Computed values

crystal, space group, system, method, remark, ¹⁷O principal hyperfine coupling constant (smallest in magnitude) [MHz], ¹⁷O HFC principal value A_ii (second largest in magnitude) [MHz], ¹⁷O A-tensor eigenvalue of largest magnitude [MHz], A_iso^core(¹⁷O) [MHz]
ferroelectric orthorhombic hafnium oxide, -, "Sc dopant on a Hf site, charge +1, spin 1, about C1 symmetry, nucleus: O with 1 Sc at 2.15 Å and 2 Hf at 2.23 to 2.25 Å, with the most spin, mean of 2 alike", hybrid DFT (HSE06), "a lower, rearranged state exists; the electron may be partly the host's own", 36.2, 37.7, -145, 52.2
corundum (alumina), -, "Ca dopant on an Al site paired with a Hf dopant on an Al site, charge +1, spin 1/2, about C1 symmetry, nucleus: O with 4 Al at 1.84 to 1.98 Å, 2.79 Å from the atom with the most spin", hybrid DFT (HSE06), -, 0.77, 0.82, -12.0, 3.37
tetragonal strontium titanate, I4/mcm, "vanadium dopant on a Ti site, charge -1, spin 1, about C1 symmetry, nucleus: O with 1 Ti at 1.92 Å, 1 V at 1.97 Å and 3 Sr at 2.66 to 2.84 Å, 1.97 Å from the atom with the most spin", hybrid DFT (HSE06), some of the distortion may be the host's own, 0.63, 4.08, 5.94, -0.64
β-gallium oxide, -, "Li dopant on a Ga site paired with a N dopant on an O site, charge +2, spin 1/2, on the Ga site with 4 O at a mean 1.84 Å and the O site with 3 Ga at a mean 1.87 Å, about C1 symmetry, nucleus: O with 1 N at 1.34 Å, 1 Li at 1.88 Å and 1 Ga at 2.15 Å, 1.34 Å from the atom with the most spin", hybrid DFT (HSE06), -, 13.3, 16.0, -88.9, 26.9
hafnium silicate, I41/amd, "La dopant on a Hf site paired with the O vacancy, charge -2, spin 1/2, about Cs symmetry, nucleus: O with 1 Si at 1.70 Å and 2 Hf at 2.09 to 2.28 Å, 2.28 Å from the atom with the most spin", hybrid DFT (HSE06), -, 13.0, 14.3, 16.0, -0.43
HfZrO4, Pc, "Si on Hf's site next to W on Hf's site, polar orthorhombic phase, Hf and Zr in alternate (001) planes, charge +1, spin 1/2, about C1 symmetry, nucleus: O with 1 W at 2.08 Å and 2 Zr at 2.11 to 2.17 Å, 2.08 Å from the atom with the most spin", hybrid DFT (HSE06), -, 4.03, 5.18, -12.4, 2.99
monoclinic zirconia, -, "Ni dopant on a Zr site, charge +2, spin 1, about C1 symmetry, nucleus: O with 1 Ni at 2.00 Å and 3 Zr at 2.19 to 2.66 Å, 2.93 Å from the atom with the most spin", hybrid DFT (HSE06), "a lower, rearranged state exists", 0.07, -2.45, -19.5, 6.15
anatase (titanium dioxide), -, "vanadium dopant on a Ti site, charge +2, spin 1/2, about C1 symmetry, nucleus: O with 2 Ti at 2.07 to 2.23 Å and 1 V at 2.09 Å, with the most spin", hybrid DFT (HSE06), "a lower, rearranged state exists", 77.4, 79.3, -311, 113
C-type yttrium oxide, -, "Ni dopant on an Y site, charge -2, spin 1/2, on the Y site with 6 O at a mean 2.28 Å, about C1 symmetry, nucleus: O with 1 Ni at 2.01 Å and 3 Y at 2.21 to 2.31 Å, 2.01 Å from the atom with the most spin", hybrid DFT (HSE06), -, 2.06, 3.51, -6.68, 1.19
α-quartz silica, -, "Tc dopant on a Si site, charge -1, spin 2, about C2 symmetry, nucleus: O with 1 Si at 1.57 Å and 1 Tc at 1.93 Å, 1.93 Å from the atom with the most spin, mean of 2 alike", hybrid DFT (HSE06), -, -2.96, -7.54, -11.0, 3.15
rutile tin dioxide, P42/mnm, "Mo dopant on a Sn site, charge 0, spin 1, about C2h symmetry, nucleus: O with 1 Mo at 2.03 Å and 2 Sn at 2.07 to 2.08 Å, 2.03 Å from the atom with the most spin, mean of 2 alike", hybrid DFT (HSE06), -, 0.71, 0.96, 4.43, 0.54
zircon-type ZrSiO4, -, "La dopant on a Zr site paired with a La dopant on a Zr site, charge -1, spin 1/2, about Cs symmetry, nucleus: O with 1 Si at 1.62 Å and 2 La at 2.39 to 2.41 Å, with the most spin", hybrid DFT (HSE06), -, 41.6, 43.1, -166, 58.8
quartz-type germanium dioxide, -, "N dopant on an O site paired with an Y dopant on a Ge site, charge +1, spin 1/2, about C1 symmetry, nucleus: O with 2 Ge at 1.75 Å, 2.81 Å from the atom with the most spin", hybrid DFT (HSE06), "a lower, rearranged state exists", 0.11, 0.31, -7.59, 1.86
aluminum nitride, -, "O dopant on a N site paired with an O dopant on a N site, charge -1, spin 1/2, about C1 symmetry, nucleus: O with 3 Al at 1.80 to 1.91 Å, part of the defect, 1.91 Å from the atom with the most spin", hybrid DFT (HSE06), this charge is never the stable one, -2.94, -5.31, -19.9, 2.68
zinc oxide, -, "Ag dopant on a Zn site paired with the O vacancy, charge 0, spin 1/2, about Cs symmetry, nucleus: O with 4 Zn at 1.94 to 2.01 Å, 4.06 Å from the atom with the most spin, mean of 2 alike", hybrid DFT (HSE06), this charge is never the stable one, -9.24, -9.27, -22.4, 3.44
magnesium oxide, -, "Hg dopant on a Mg site, charge -1, spin 1/2, about Oh symmetry, nucleus: O with 5 Mg at 1.93 to 2.12 Å and 1 Hg at 2.36 Å, 2.36 Å from the atom with the most spin, mean of 6 alike", hybrid DFT (HSE06), -, -97.9, -97.9, -135, 8.26
cubic indium oxide, -, "Zn dopant on an In site paired with an interstitial F atom, charge -1, spin 1/2, on the In site with 6 O at a mean 2.18 Å, about C1 symmetry, nucleus: O with 3 In at 2.11 to 2.17 Å and 1 Zn at 2.28 Å, 2.63 Å from the atom with the most spin", hybrid DFT (HSE06), -, -6.45, -6.49, -43.8, 10.6
hexagonal La2O3, P-3m1, "F on O's site next to a vacancy of La, charge -3, spin 1/2, on the O site with 4 La at a mean 2.39 Å, about Cs symmetry, nucleus: O with 4 La at 2.33 to 2.43 Å, 2.43 Å from the atom with the most spin, mean of 2 alike", hybrid DFT (HSE06), -, 1.52, 1.66, -9.75, 2.66
IGZO, P2/m, "N dopant on an O site paired with a W dopant on an In site, Ga and Zn ordered in rows, charge +1, spin 1/2, on the In site with 6 O at a mean 2.19 Å and the O site with 1 Ga and 3 In at a mean 2.15 Å, about Cs symmetry, nucleus: O with 1 Zn at 2.02 Å, 1 W at 2.05 Å and 2 In at 2.19 to 2.24 Å, 2.05 Å from the atom with the most spin, mean of 2 alike", hybrid DFT (HSE06), sensitive to the k-mesh, -1.31, -4.08, -15.9, 1.49